Simulation summary

## amorphous In-Zn oxide (In:Zn = 1:2), O atom (bonded to 2 In and 1 Zn at 1.88 to 2.05 Å), defect-free, quenched sample 4
LAK on r2SCAN geometries results
remark: such values missed their lab check; a learned potential made the glass
¹⁷O quadrupolar coupling constant C_Q: 3.91 MHz

## Al3Ti(110) surface reaction TiI4* → TiI3* + I* (Al-terminated slab, 17.1 at./nm² of preadsorbed Al), 1.4 nm² surface supercell
rev-vdW-DF2 results
remark: this method missed its lab check on clean surfaces' barriers; an adsorbed state may be short-lived; it may split as it lands; the saddle has no imaginary mode on a rigid slab
activation energy (Ea) relative to the adsorbed reactant state: 0.02 eV

## Si (Fd-3m) with V on 0.781% of the Si sites (3.9×10²⁰ cm⁻³), periodic array of neutral dopants, at the undoped r2SCAN lattice, no spin-orbit coupling
TASK on r2SCAN geometries results
remark: not checked against measurements; its carriers are neither clearly free nor bound; the valence band edge is ill-defined
shift of the lowest minority-spin VBM-derived level upon doping: -0.358 eV
spectral weight of the lowest VBM-derived level (minority spin): 15 %
energy of the second-lowest minority-spin VBM-derived level relative to the undoped VBM: 0.079 eV
2nd-lowest Ev sublevel spectral weight (minority spin): 82 %

## MgO, nitrogen at the oxygen position neighboring nitrogen at the oxygen position (N(O)–N(O)), charge +2, spin 1, about D2h symmetry, nucleus: N with 1 N at 1.30 Å and 4 Mg at 2.03 to 2.32 Å, part of the defect and with the most spin, mean of 2 alike
DD-PBE0 on HSE06 geometries results
isotropic ¹⁴N hfcc: 12.8 MHz
axial part b of the ¹⁴N hyperfine interaction (A∥ = a_iso + 2b): -11.8 MHz
¹⁴N nuclear quadrupole coupling constant: 1.78 MHz
spin-up minus spin-down electron count in the atom's Voronoi cell: 0.857 electrons

## GaAs, arsenic vacancy neighboring a hydrogen interstitial (V(As)–H(i)), charge +2, C3v symmetry, atom: the defect's H, with 1 Ga as neighbours
r2SCAN meta-GGA results
ωE (stiffest axis, all other atoms clamped): 1631 cm^-1
second-highest vibrational wavenumber from the single-atom partial Hessian (all other atoms frozen): 516 cm^-1
ν̃_E (softest axis, all other atoms fixed): 516 cm^-1

## S diffusion along the coincidence-site-lattice interface between Ir(111) and N-terminated WC-structured TaN(0001), 16:13 lattice match, 13.9° rotation, strains of 2.7% and 2.7% in TaN
RPBE results
remark: the same calculation in r2SCAN missed its lab check; an idealized interface
ΔE_sub of S relative to the most stable S state there: 0.00 eV
energy of the S–vacancy complex on Ir sites above the most stable S configuration there: 0.24 eV
ΔE of the S interstitial or interstitialcy vs. the most stable S configuration there: 0.16 eV

## hydroxylated α-Al2O3(1-102), with 4.1 terminal OH and 4.1 bridging OH per nm², after replacing 8.2 OH per nm² by F, 1.22 nm² cell
r2SCAN+rVV10 results
remark: a rebuilt layer, which a real surface needn't reach; the starting surface has a lower form
valence-band maximum (VBM) of the upper half-slab on the absolute vacuum scale: -7.68 eV
LUMO energy of the top half of the slab with respect to the vacuum level: -2.69 eV

## single Ti atom adsorbed on Ag(110)
transition-state theory on r2SCAN+rVV10 results
remark: this method missed its lab check on barriers; the adatom is metastable, as it's lower once it enters or rearranges the surface; the prefactor is assumed, and may be tenfold off
exchange rate per path with a surface atom at 25 °C: 1.5e+09 s⁻¹
exchange rate per path with a surface atom at 100 °C: 7.6e+09 s⁻¹
exchange rate per path with a surface atom at 250 °C: 4.8e+10 s⁻¹
exchange rate per path with a surface atom at 400 °C: 1.3e+11 s⁻¹

## protolytic elimination of HCl from GeCl(OH)3 + H2O to form Ge(OH)4 in the gas phase
ωB97X-D3(BJ) results
S(TS) − S(separated reactants) at 298 K and 1 bar on the singlet spin surface: -178.0 J/(mol K)
ZPE(TS) − ΣZPE(isolated reactants) for the singlet path: 12.6 kJ mol⁻¹

## (2×1) Si(100) with one chlorine atom chemisorbed on each atom of the surface dimers, etch step (*Si)2(*SiCl)CCl → the surface without it + CCl2(g) (CCl2 leaving, with its neighbour's Cl; C in place of the reacting Si atom), 1.18 nm² supercell
r2SCAN+rVV10 results
remark: this method missed its lab check on barriers; a spin crossing wasn't calculated; for the first to leave a perfect terrace; other bonds change too; the products lie above the transition state; the saddle covers only part of the step
effective activation energy Ea,eff (largest rise from any state to any subsequent state, desorption included): 7.42 eV

## ordered Hf0.5Zr0.5O2 (space group Pc, monoclinic), antimony at the hafnium position (Sb(Hf)), overall spin moment 1 μB when the defect charge is 0, 0 μB when it is -1
HISS results
remark: one charge is never the lowest (negative U); such values missed their lab check
PL band width W(0 K) for electron capture by the 0 state: 0.61 eV

## OH* → H* + O* on Si-terminated tetragonal MoSi2(112) with 7.3 O/nm² precoverage, 1.24 nm² surface supercell
RPBE//rev-vdW-DF2 results
remark: not checked against measurements; the surface itself rearranges; the layer rearranges into a lower form than its reference; the layer has a lower arrangement that the search missed; may include a further rebuilding of the surface; the products may have a lower form, or attract
reaction energy for separately adsorbed reactants and products: -0.46 eV